Crystal; Symmetry; Functional; Spin-orbit-induced spin splitting in the valence band [meV]; α (VB spin splitting) [eV Å]; CB spin splitting [meV]; Spin-splitting strength α in the conduction band [eV Å]
C₄O₈N₈Cl₄; P2₁/c; r2SCAN + SOC; 0.00; 0.00; 0.00; 0.00